Computed values

Q: What does r2SCAN give for MgRh₆B₅ (space group C2/m)?
A: The interband imaginary permittivity ε″ at 0.5 eV is 23, the interband imaginary permittivity ε″ at 0.75 eV is 26, the interband imaginary permittivity ε″ at 1 eV is 25, the interband imaginary permittivity ε″ at 1.25 eV is 24, the interband imaginary permittivity ε″ at 1.5 eV is 23 and the interband imaginary permittivity ε″ at 2 eV is 18.